Simulation summary

r²SCAN run on tetragonal Fe2PdAg (I4/mmm) finished: theoretical band gap = 0.00 eV